compound; space group; functional; result
tetragonal Ta2NbMo; P4/mmm; r2SCAN; "stiffness coefficient c11 264 GPa; stiffness coefficient c12 204 GPa; stiffness coefficient c13 167 GPa; stiffness coefficient c33 298 GPa; stiffness coefficient c44 33.7 GPa; stiffness coefficient c66 70.0 GPa"
WMo3; Immm; r2SCAN; "stiffness coefficient c11 509 GPa; stiffness coefficient c12 175 GPa; stiffness coefficient c13 173 GPa; stiffness coefficient c22 457 GPa; stiffness coefficient c23 222 GPa; stiffness coefficient c33 456 GPa"
triclinic NiV3O8; P1; r2SCAN+U; "stiffness coefficient c44 58.4 GPa; stiffness coefficient c55 52.8 GPa; stiffness coefficient c66 57.5 GPa; stiffness coefficient c14 -0.8 GPa; stiffness coefficient c15 1.8 GPa; stiffness coefficient c16 3.2 GPa"
triclinic zinc monoarsenide (ZnAs); P-1; r2SCAN; "stiffness coefficient c11 144 GPa; stiffness coefficient c12 57.3 GPa; stiffness coefficient c13 16.3 GPa; stiffness coefficient c22 142 GPa; stiffness coefficient c23 18.1 GPa; stiffness coefficient c33 96.3 GPa"
hexagonal DyAgGe; P-62m; r2SCAN; "stiffness coefficient c11 160 GPa; stiffness coefficient c12 51.8 GPa; stiffness coefficient c13 62.7 GPa; stiffness coefficient c33 163 GPa; stiffness coefficient c44 66.3 GPa"
Pd2AgAl8; C2/m; r2SCAN; stiffness coefficient c46 -7.0 GPa
orthorhombic MnPt2Zn8; Immm; r2SCAN; "stiffness coefficient c11 221 GPa; stiffness coefficient c12 67.3 GPa; stiffness coefficient c13 110 GPa; stiffness coefficient c22 153 GPa; stiffness coefficient c23 92.3 GPa; stiffness coefficient c33 172 GPa"
CaGd4O7; P-1; r2SCAN; "stiffness coefficient c11 213 GPa; stiffness coefficient c12 118 GPa; stiffness coefficient c13 82.5 GPa; stiffness coefficient c22 204 GPa; stiffness coefficient c23 76.9 GPa; stiffness coefficient c33 229 GPa"
monoclinic La4Co2Sn5; C2/m; r2SCAN; stiffness coefficient c46 4.6 GPa
rhombohedral CrHf3S8; R-3m; r2SCAN+rVV10; "stiffness coefficient c11 118 GPa; stiffness coefficient c12 30.0 GPa; stiffness coefficient c13 20.9 GPa; stiffness coefficient c33 36.9 GPa; stiffness coefficient c44 3.5 GPa; stiffness coefficient c14 0.2 GPa"
SrVO3; P-1; r2SCAN+U; "stiffness coefficient c44 28.0 GPa; stiffness coefficient c55 34.1 GPa; stiffness coefficient c66 43.9 GPa; stiffness coefficient c14 -1.4 GPa; stiffness coefficient c15 -8.7 GPa; stiffness coefficient c16 13.7 GPa"
tetragonal BaAuZn3; I4mm; r2SCAN; "stiffness coefficient c11 82.4 GPa; stiffness coefficient c12 34.5 GPa; stiffness coefficient c13 52.4 GPa; stiffness coefficient c33 62.4 GPa; stiffness coefficient c44 21.5 GPa; stiffness coefficient c66 3.5 GPa"
LaMgPd2; Pmmn; r2SCAN; "stiffness coefficient c44 4.8 GPa; stiffness coefficient c55 28.3 GPa; stiffness coefficient c66 24.7 GPa"
Ag2FeSbO6; P21/c; r2SCAN+U; "stiffness coefficient c11 275 GPa; stiffness coefficient c12 122 GPa; stiffness coefficient c13 112 GPa; stiffness coefficient c22 273 GPa; stiffness coefficient c23 109 GPa; stiffness coefficient c33 230 GPa"
orthorhombic ZnTeO4; Pnc2; r2SCAN; "stiffness coefficient c44 134 GPa; stiffness coefficient c55 48.8 GPa; stiffness coefficient c66 75.5 GPa"
cubic V6CoIr; Pm-3; r2SCAN; "stiffness coefficient c11 449 GPa; stiffness coefficient c12 125 GPa; stiffness coefficient c44 102 GPa"
Sc3Au4Al2; C2/m; r2SCAN; "stiffness coefficient c44 42.5 GPa; stiffness coefficient c55 48.9 GPa; stiffness coefficient c66 51.2 GPa; stiffness coefficient c15 -27.4 GPa; stiffness coefficient c25 -22.5 GPa; stiffness coefficient c35 -26.8 GPa"
tetragonal VCoAl2; P4/mmm; r2SCAN; "stiffness coefficient c11 289 GPa; stiffness coefficient c12 67.6 GPa; stiffness coefficient c13 123 GPa; stiffness coefficient c33 217 GPa; stiffness coefficient c44 154 GPa; stiffness coefficient c66 97.2 GPa"
orthorhombic Ca2IrCuAl4; Amm2; r2SCAN; "stiffness coefficient c11 133 GPa; stiffness coefficient c12 60.2 GPa; stiffness coefficient c13 25.9 GPa; stiffness coefficient c22 157 GPa; stiffness coefficient c23 29.8 GPa; stiffness coefficient c33 84.2 GPa"
monoclinic Co4BP3; Pm; r2SCAN; "stiffness coefficient c44 157 GPa; stiffness coefficient c55 157 GPa; stiffness coefficient c66 134 GPa; stiffness coefficient c15 9.2 GPa; stiffness coefficient c25 2.2 GPa; stiffness coefficient c35 -2.8 GPa"
orthorhombic Fe5NiPt4; Pmmm; r2SCAN; "stiffness coefficient c44 99.5 GPa; stiffness coefficient c55 41.8 GPa; stiffness coefficient c66 101 GPa"
monoclinic Ni2CoSe4; C2/m; r2SCAN; "stiffness coefficient c11 119 GPa; stiffness coefficient c12 50.8 GPa; stiffness coefficient c13 53.1 GPa; stiffness coefficient c22 157 GPa; stiffness coefficient c23 63.6 GPa; stiffness coefficient c33 159 GPa"
monoclinic C3H5N5O; P2_1/c; r2SCAN+rVV10; stiffness coefficient c46 -6.3 GPa
rhombohedral Zr6BI12; R-3; r2SCAN+rVV10; stiffness coefficient c15 0.2 GPa